At the r2SCAN level, TiMnPt$_2$ (space group P4/mmm) shows a reflectivity at 450 nm of 60 %, a reflectivity at 550 nm of 63 %, a reflectivity at 633 nm of 62 % and a reflectivity at 650 nm of 62 %. At the r2SCAN+rVV10 level, 1T-palladium disulfide shows an absorptive part of the interband relative permittivity at 0.5 eV of 6.9, an absorptive part of the interband relative permittivity at 0.75 eV of 22, an absorptive part of the interband relative permittivity at 1 eV of 44, an absorptive part of the interband relative permittivity at 1.25 eV of 49, an absorptive part of the interband relative permittivity at 1.5 eV of 30 and an absorptive part of the interband relative permittivity at 2 eV of 27. At the r2SCAN+rVV10 level, K2NiF4-type Ba$_2$ZrS$_4$ shows a mean Ba Bader volume of 27.8 Å3, a mean Zr Bader volume of 11.8 Å3 and a mean S Bader volume of 31.6 Å3. According to r2SCAN, Ho3Cu4Sn4 (space group Immm) has a D$_{calc}$ of 9.13 g/cm^3. At the r2SCAN+rVV10 shifted to the HSE06 gap level, Cs2ReO3Cl3 (space group Pnma) shows a real part of the refractive index for E ∥ a at 589 nm of 1.81, a refractive index at 589 nm for light polarized along b of 1.97 and a n$_c$(589 nm) of 1.96. At the HSE06 level, Cs$_3$GaTe$_3$ (space group C2/m) shows a computed VBM–CBM gap of 2.42 eV. At the r2SCAN+U+rVV10 level, Cs$_2$PbFeCl$_6$ (space group Immm) shows a shortest Fe–Cl bond length of 2.47 Å, a shortest Pb–Cl bond length of 2.82 Å and a shortest Cs–Cl bond length of 3.73 Å. According to r2SCAN, Pr$_6$Ti$_2$O$_6$S$_7$ (space group P2$_1$/m) has an energy separation ΔE to the next valence band of 0.08 eV. At the r2SCAN+rVV10 level, La$_3$RuTe$_2$ (space group I4/mmm) shows a density of states at the Fermi energy of 0.44 per eV per atom. According to r2SCAN, Ba$_3$SrNb$_2$O$_9$ (space group P6$_3$/mmc) has an E$_f$ of -3.17 eV per atom. According to r2SCAN+rVV10 shifted to the HSE06 gap, LuSeBr (space group Pmmn) has a real part of the refractive index for E ∥ a at 589 nm of 2.34, a refractive index at 589 nm for light polarized along b of 2.47 and a n$_c$(589 nm) of 2.23. According to r2SCAN, Sc$_5$Co$_4$Al (space group P4/mmm) has a product of resistivity and electron mean free path along the least favourable axis of 316 ×10⁻¹⁶ Ω m². At the r2SCAN+rVV10 level, C$_{17}$H$_{40}$N$_8$O$_{10}$ (space group C2) shows an electron effective mass for density of states calculations of 4.2 m_e, a conduction-band effective DOS at 300 K of 2.2e+20 per cm³, an energy offset of the second conduction band from the first of 0.12 eV, a m$_h$ of 34 m_e, a density of states effective mass of holes of 13 m_e and an effective density of states for holes at T = 300 K of 1.2e+21 per cm³. At the r2SCAN+U+rVV10 shifted to the HSE06 gap level, KBaFe$_2$Br$_8$ (space group P1) shows a principal refractive index at 589 nm (37° from a) of 1.93, a refractive index n at 51° from [010] (λ = 589 nm) of 1.97 and a refractive index at 589 nm at 21° to the c axis of 2.02. At the r2SCAN level, Sr$_3$Ag$_4$Si$_4$ (space group Immm) shows a volume of 22.8 A^3/atom. At the r2SCAN level, La2AgAl3 (space group Fmmm) shows a La 5d partial density of states at the Fermi level per eV per La atom of 1.27, a La 4f partial density of states at the Fermi level per eV per La atom of 0.077, an Ag 4d partial density of states at the Fermi level per eV per Ag atom of 0.089 and an Al 3p partial density of states at the Fermi level per eV per Al atom of 0.50.